{"compound": "orthorhombic Ba3SSe2", "space_group": "No. 71", "method": "Hartree-Fock", "theoretical band gap [eV]": 8.7}